When Gd4Mg2Pd3 (Cmmm, orthorhombic) is calculated with r²SCAN, the formation energy per atom is -0.59 eV/atom. When Ag4Na2S2Se (P3m1, trigonal) is calculated with r²SCAN, the formation energy per atom is -0.53 eV/atom. We ran r²SCAN on B2CV2 (R-3m, rhombohedral) and found that its D_calc is 5.44 g cm⁻³, its energy relative to competing phases is 101 meV per atom, its cohesive energy (E_coh) is 6.50 eV/atom and its Fermi-level density of states is 0.57 per eV per atom. When CsLu3O5 (Pnma, orthorhombic) is calculated with r²SCAN, the r2SCAN high-frequency relative permittivity is 3.66.